Computed values

Task: estimate the r²SCAN+rVV10 result for a full inhibitor layer of 3-hexyne (bound by hexyne + H* → C6H11*) on a-SiO<sub>2</sub> (4.1 OH/nm²) (grafting density 3.4 molecules/nm², 1.45 nm² simulation cell) (remark: one patch of a glass that a learned potential made; the slab has a lower form; this layer may not form).
Answer: average C-O distance in the surface bonds 1.39 Å, mean charge of a molecule's largest adsorbed fragment from Bader analysis 0.62 e and Δμ<sub>z</sub> of the cell relative to the uninhibited surface, with z along the outward normal and positive meaning positive end outward 0.58 e Å